Calculated properties

At the rev-vdW-DF2 level, Mo(111) with adsorbed SiHCl2 (remark: some starts fell apart, so it may be short-lived) shows a nearest-neighbour Cl_ads–Mo_surf distance of 2.70 Å, a nearest-neighbour Si_ads–Mo_surf distance of 2.35 Å, a nearest-neighbour H_ads–Mo_surf distance of 2.07 Å, an intra-adsorbate Cl–Si bond length of 2.19 Å and an intra-adsorbate Si–H bond length of 1.60 Å.
According to r2SCAN+rVV10, Si(nPr)Cl3 adsorbed on bare β-Mo2N(001) (coverage 0.69 per nm², intact) (remark: the surface is metastable, as it has a lower form; at best metastable, as a reacted form is lower in r2SCAN+rVV10; a bond of the surface opens) has a shortest interfacial Cl-Mo bond, adsorbate Cl to substrate Mo of 2.50 Å, a shortest interfacial Si-N bond, adsorbate Si to substrate N of 1.73 Å, a maximum change in Si–Cl bond length upon adsorption of 0.359 Å and a maximum change in Si–C bond length upon adsorption of 0.026 Å.